When chalcopyrite SnBeAs2 (I-42d, no. 122) is calculated with DFT (LDA), the atomic volume is 21.5 Å³ per atom. When HfSi5N8 (F-43m) is calculated with GLLB-SC, the orientationally averaged effective hole mass (harmonic average) is 1.490 m_0.